Calculated properties

Zn4SnSeTe4 (P4mm) by PW91 -> electronic density of states near the Fermi level (within about 0.2 eV) 0.337 states/eV per atom
AsBiGa2 (P3m1) by DFT (PBEsol) (remark: without LO-TO splitting) -> highest phonon wavenumber at q = 0 (without LO–TO splitting) 245 cm⁻¹
Pb2LaTaO6 (C2/m) by HSE06@PBE -> computed band-gap energy 2.89 eV
Zn2PBr, sheet, -1.5% uniaxial strain along a shortest lattice vector by DFT (PBEsol) (remark: doubtful) -> electron affinity χ 4.01 eV